DFT results

With r²SCAN+rVV10, we obtain for the etch step (*N)2(*NH)SiF + H2O(g) → (*N)2SiF(OH)···*NH2 (H2O adding across the Si-N back bond (to *NH); biaxially strained by -4%) on (0001)-oriented β-Si3N4 covered by NH2 and NH species at respective areal densities of 6.0 and 6.0 per nm² (1.38 nm² cell) (remark: not checked against measurements) a ΔE_ads prior to reaction (< 0 when bound) of -0.46 eV and a reaction energy from separated reactants to product of 0.65 eV. With HSE06 on r²SCAN geometries, we obtain for a Ga atom (bonded to 4 O; 3.49 Å from the defect) at an O vacancy holding one H (charge +1; as H on metal; the missing O was bonded to 1 Ga and 2 Zn; nearest metals Zn at 2.1 Å, Ga at 2.2 Å, Zn at 2.5 Å, Zn at 3.3 Å and Ga at 3.8 Å) in reduced-density amorphous InGaZnO4 (ρ = 5.53 g cm⁻³) (remark: such values missed their lab check; a learned potential made the glass; includes a lasting rearrangement of the glass) a gallium-71 quadrupolar coupling C_Q of 8.8 MHz. Calculations on an O atom (bonded to 1 Si at 1.62 Å, 1 Zn at 2.18 Å and 1 In at 2.20 Å; 0.6 Å into the amorphous InGaZnO4 from the interface) in a stack of amorphous SiO2 on amorphous InGaZnO4 with HSE06 ΔSCF (remark: atoms' shifts narrowly missed their lab check; one small model of the interface) yield a ΔEB(O 1s) referenced to the average line position inside the a-InGaZnO4 layer of 0.33 eV. Calculations on the decomposition step of surface-bound cyclic C(CHCH3)CCHCHCH to cyclic C(CCH3)CCHCHCH plus adsorbed H on Ni/Si-terminated NiSi(111) with harmonic transition-state theory on rev-vdW-DF2 (remark: this method missed its lab check on barriers) yield a decadic logarithm of the forward rate coefficient in s⁻¹ at 200 °C of 3.2, a decadic logarithm of the forward rate coefficient in s⁻¹ at 300 °C of 5.2, a decadic logarithm of the forward rate coefficient in s⁻¹ at 400 °C of 6.5 and a log10 of the backward rate constant in site⁻¹ s⁻¹ at 300 °C and unit coverages of 5.3. Calculations on a Ta interstitial in cubic dysprosia with r2SCAN yield a nearest-neighbor Ta-O distance (charge state -1) of 2.31 angstrom. Calculations on oxygen interstitial close to the amorphous Al2O3/amorphous InGaZnO4 interface (5.3 Å into the amorphous InGaZnO4 from interface 2, bonded to 1 Ga + 1 O + 1 Zn at charge +2, bonded to 1 Ga + 2 In at charge -2) with HISS (remark: one site in one model; the same calculation in HSE06 missed its lab check) yield an effective correlation energy U for defect charge q = 0 of 0.95 eV. With binary-encounter-Bethe (BEB) theory on Hartree-Fock orbitals with an ωB97M-V threshold, we obtain for gaseous Al(allyl)3 (name: tris(allyl)aluminium) (remark: not checked against measurements) a Maxwellian electron-impact ionization rate coefficient at Te = 2 eV of 9.7e-16 m³/s, a Maxwellian electron-impact ionization rate coefficient at Te = 3 eV of 6.5e-15 m³/s, a Maxwellian electron-impact ionization rate coefficient at Te = 5 eV of 3.7e-14 m³/s and a Maxwellian electron-impact ionization rate coefficient at Te = 10 eV of 1.8e-13 m³/s. Calculations on the reaction Si-H* + SiMe3(NMe2) → Si-NMe2* + SiHMe3 (ligand's swap with surface hydrogen) on 2×1-reconstructed Si(100) with each dimer atom terminated by one H (1.18 nm² cell) with rev-vdW-DF2//r²SCAN+rVV10 (remark: not checked against measurements) yield a barrier height referenced to the adsorbed state of 1.53 eV, a transition state energy with respect to the isolated reactants of 1.09 eV, an activation energy of the reverse reaction starting from the adsorbed products of 1.43 eV and an overall energy barrier including desorption (largest rise from any state to a later one) of 1.53 eV. Calculations on the gas-phase dissociative ionization e⁻ + toluene → Ph + CH3⁺ + 2 e⁻ with ωB97M-V//ωB97X-D3(BJ) yield a 0 K thermochemical limit for the reaction of 14.16 eV. Calculations on aqueous-phase Si–N bond breaking by NH3 in silicon nitride modeled by the SiF3-NHSiH3 cluster (3 further explicit waters, etchant at 1 mol/L, associative path) with PBE0-D3(BJ)/SMD//B3LYP-D4 (remark: this method missed its lab check; the change with temperature is unreliable; ωB97M-V's Si-N barriers are far below those from measured etch rates) yield a log10 of the Eyring rate constant per bond (s⁻¹) at 80 °C and 1 M etchant of 4.8. Calculations on a Zn atom (neighbours O at 1.93, 1.97, 2.01 and 2.02 Å; nearest metal In at 3.05 Å; 2.17 Å from the defect) at interstitial H (charge +1; as a hydroxyl; nearest metals Zn at 2.2 Å, Ga at 2.5 Å, In at 2.7 Å, In at 2.7 Å and In at 2.7 Å) in amorphous In-Ga-Zn oxide (In:Ga:Zn = 5:1:3) with LAK on r²SCAN geometries (remark: such values missed their lab check; a learned potential made the glass; the structure isn't a minimum in HSE06) yield a C_Q(⁶⁷Zn) of -18.9 MHz and a quadrupolar asymmetry parameter ηQ of 0.40. Calculations on Ba-substituted polar orthorhombic Hf0.5Zr0.5O2 with Ba on 6.25% of cation sites and 3.12% of the O sites vacant to compensate it ((111) film at -2% biaxial strain, one quasi-random Hf15Zr15Ba2O62 cell, single domain, axis 1 the long one and 3 along the polarization as counted from fluorite) with PBEsol (remark: not checked against measurements) yield a second-order elastic constant C44 of 79 GPa, a second-order elastic constant C55 of 70 GPa and a second-order elastic constant C66 of 89 GPa. Calculations on a single Sn adatom on one-layer MoS2 (unreacted with the surface) with r²SCAN+rVV10 (remark: this method missed its lab check) yield a binding energy relative to the free atom (positive = bound) of 1.19 eV. Calculations on a 3-atom Ta cluster on α-cristobalite SiO2(101) at 4.9 F nm⁻² (lowest form found, unreacted with the surface) with r²SCAN+rVV10 (remark: this method missed its lab check; an atom lies within the surface; rests on an intact structure that is metastable against reacting with the surface; the flat form isn't level) yield an energy required to detach a single atom from the cluster onto the bare surface as an isolated adatom of 5.63 eV. With optB88-vdW on rev-vdW-DF2 geometries, we obtain for an ordered monolayer of the amine C4H11N (R-NH2 → RNH2*, R = butyl) on pristine anatase TiO2(101) (remark: not checked against measurements; a small difference, which magnifies errors) a reaction energy per additional molecule as coverage goes from 2.58 to 3.45 nm⁻² (negative if favourable) of -1.6 eV and a reaction energy per additional molecule as coverage goes from 3.45 to 5.17 nm⁻² (negative if favourable) of -1.4 eV. Calculations on a 5-layer stack of GaS in AbbA BccB CaaC AbbA BccB stacking (sites lettered from the bottom, anions in capitals) with r²SCAN+rVV10 (remark: not checked against measurements) yield a ⟨φ⟩_5 − ⟨φ⟩_4 (layer averages of the electrostatic potential at the atoms, numbered from the lowest layer) of -16.6 mV and an upward e⁻ transfer (layer 4 → layer 5) of 0.53 ×10¹² cm⁻².